ωB97M-V//ωB97X-D3(BJ) predicts that gaseous (CH3)2CNCHCHNC(CH3)3 (remark: not checked against measurements) has an EA_adiab of 1.17 eV.
r2SCAN+rVV10//rev-vdW-DF2 gives CO adlayer on Si-terminated Mo₅Si₃(110) (1.01 nm² surface supercell) (remark: not checked against measurements; a forced packing, past saturation) a mean adsorption energy per adsorbate at 12.9 per nm² (negative values mean binding) of -0.84 eV and a mean adsorption energy per adsorbate at 14.9 per nm² (negative values mean binding) of -0.68 eV.
PBE0-D3(BJ)/SMD//B3LYP-D4 with no outer waters predicts that the reaction [Cu(H₂O)₆]²⁺ + C₃H₂O₄²⁻ ⇌ [Cu(C₃H₂O₄)(H₂O)₃] + 3 H₂O in aqueous solution (ligand, in any protonation state: malonate) (remark: the same calculation in ωB97M-V/SMD missed its lab check; the method's mean absolute error on like measurements is 8.8 log units) has a base-10 logarithm of the binding constant K at 25 °C of 19.8.
ωB97M-V/SMD//B3LYP-D4 with no outer waters predicts that [Mn(NH₂OH)₂(H₂O)₄]2+ in water (octahedral, sextet, ligand bound by 1 O on N and 1 amine N, protonated at O on N and amine N; ligand, in any protonation state: hydroxylamine) has a Wiberg bond order from Mn to the ligand's O on N of 0.20, a Mn–N(amine) Wiberg bond index of 0.18, a lowest Wiberg index between manganese and an aqua ligand of 0.13 and a max Wiberg BO for Mn–aqua bonds of 0.15.
ωB97X-D3(BJ) predicts that gaseous CaBr2⁻ (doublet, anion of: calcium dibromide) has a Hirshfeld atomic charge of Ca of 0.01 e, a Hirshfeld partial charge on each bromine atom of -0.50 e, a Hirshfeld ρs(Ca) of 0.95 and a Hirshfeld spin population per Br atom of 0.03.
r²SCAN predicts that a ruthenium aluminide(111) slab in Pm-3m, no. 221 (relaxed 1×1 slab with Ru and Al terminations, thickness 15.5 Å, interlayer spacing at the cut 0.86 Å, outermost Ru of the Ru-terminated surface) (remark: r2SCAN probably overstates the clean faces' magnetism) has an atomic displacement along the outward surface normal from the bulk-truncated position of -0.18 Å, a lateral displacement relative to the bulk-terminated position of 0.00 Å, a q_Bader of -1.13 e, a shortest ruthenium-aluminum distance of 2.486 Å and a magnetic moment on the atom of 1.34 μ_B.
r²SCAN predicts that an O atom (bonded to 3 In and 1 Zn at 2.09 to 2.22 Å) in amorphous phase of In-Ga-Zn-O with 3:2:1 cation stoichiometry (no defects, quench #1) (remark: such values missed their lab check; a learned potential made the glass) has a ¹⁷O quadrupolar coupling constant C_Q of 3.65 MHz and a ηQ of 0.70.
rev-vdW-DF2 gives CH₂N(a) → HCN(a) + H(a) on the Si-terminated (111) face of NiSi₂ (remark: the barrier may be too low, as DFT didn't follow the whole path) a r(C···H) of the scissile bond in the transition structure of 2.07 Å, a rigid-slab imaginary frequency at the first-order saddle point, given as a positive number of 299 1/cm, a Q_ads^TS (Bader, net) of -0.90 e and a zero-point energy correction to the forward activation energy of -0.18 eV.
r2SCAN ΔSCF on r2SCAN+rVV10 geometries gives an O atom (in ClMoO2; bonded to Mo) of the adsorbed product of the step MoO2Cl2 → MoO2Cl* + Cl* on clean wurtzite ZnO(10-10) (coverage 0.75 × 10¹⁴ cm⁻²) (remark: not checked against measurements; the product may have lower forms) an initial-state O 1s chemical shift referenced to Mo-bonded O in the free MoO₂Cl₂ molecule of -0.25 eV.
r2SCAN + T-matrix and Boltzmann transport gives sodium at an interstitial site in 3C-silicon carbide (1E20 defects/cc, defect charge +1, free-carrier scattering off) (remark: this method missed its lab check on dopants that give free carriers; the defect's scattering is probably a little low; may not be converged in the phonon mesh) a lattice thermal conductivity (T = 300 K, boundary mean free path Λb = 20 nm) of 27.5 W/m·K, a lattice thermal conductivity (T = 300 K, boundary mean free path Λb = 100 nm) of 60.9 W/m·K and a lattice thermal conductivity (T = 300 K, boundary mean free path Λb = 1000 nm) of 124 W/m·K.
PBE0-D3(BJ) gives the gas-phase reaction [Sc(vinyl)3]2 → 2 Sc(vinyl)3 (remark: not checked against measurements) a heat of dissociation at 298 K of 177.1 kJ/mol and a ΔS_rxn at 298 K and 1 bar of 224 J/(mol K).
transition-state theory on r2SCAN+rVV10 gives the reaction [C4H9O3P]H* + MoO2Cl2 → [C4H9O3P]MoO2Cl* + HCl at a full inhibitor layer of butylphosphonic acid (bound by BuPO3H2 + OH* → PC4H10O3* + H2O; 5.4 per nm²), less one molecule per cell, on amorphous Al₂O₃ film surface with an areal OH density of 7.2/nm² (1.11 nm² surface unit cell, gas-phase pressure of 10 Pa) (remark: not checked against measurements; no saddle was found; one patch of a glass that a learned potential made; the products lie above the transition state; the reference layer relaxed to a lower form; the slab has a lower form; with estimated vibrations) a log10 of the net rate per site in s⁻¹ at 250 °C, ignoring competing reactions of 2.2, a log10 of the net rate per site in s⁻¹ at 400 °C, ignoring competing reactions of 1.5 and a log10 of the net rate per site in s⁻¹ at 550 °C, ignoring competing reactions of 1.1.
HSE06 on r2SCAN+rVV10 geometries gives a freestanding HfO₂ membrane with (001) faces and 6 cation layers, derived from the polar oIII polymorph (Pca2_1) (4 H₂O added per 26 Å² cell on each of the two surfaces, polar c axis, (+) and (−) faces those of the as-cut slab) (remark: not checked against measurements; the film left that phase as it relaxed, and what it became depends on the search) a slab energy in excess of the bulk crystal and free H₂O at 0 K, divided by the total area of both surfaces of -0.809 J/m^2 and an energy above the monoclinic bulk (space group P21/c), with H₂O referenced to the free molecule at 0 K of -148.0 meV per cation.
HSE06 ΔSCF on r2SCAN+rVV10 geometries gives an N atom (bonded to 2 C, and to Si of the surface) of intact adsorbed pyridine on α-cristobalite SiO2(101) with 4.9 F per nm² (coverage 0.61 per nm²) (remark: not checked against measurements) a core-level N 1s binding-energy shift (relative to N bonded to 2 C in gaseous pyridine) of 1.78 eV.
r2SCAN on r2SCAN+rVV10 geometries predicts that an I atom (bonded to Hf) of intact adsorbed HfI4 on (111) surface of iridium with 25% of its fcc hollows occupied by oxygen in a 2×2 superstructure (coverage 0.98 × 10¹⁴ cm⁻²) (remark: partly dissociated, with a bond stretched by over 18%; at best metastable, as a reacted form is lower; a bond of the surface opens) has a ground-state q_Bader(I) of -0.56 e, a Bader charge on I in the core-hole state, including the charge of the hole of 0.03 e and an extra electrons in the adsorbate's Bader volumes with the core hole relative to the ground state (overestimate of charge transfer) of 0.81.
r2SCAN ΔSCF on r2SCAN+rVV10 geometries gives a C atom (in C2H6N; bonded to 3 H and N; C-N 1.46 Å) of the adsorbed product of the step Ti(NMe2)4 → Ti(NMe2)3* + NMe2* on O(2×2)/Ru(0001) surface with hcp-site O at 1/4 ML coverage (coverage 0.99 × 10¹⁴ cm⁻²) (remark: its lab check passed, but had no case like this; the product may have lower forms) a C 1s BE (vs. EF, one-point calibration to experiment) of 285.51 eV.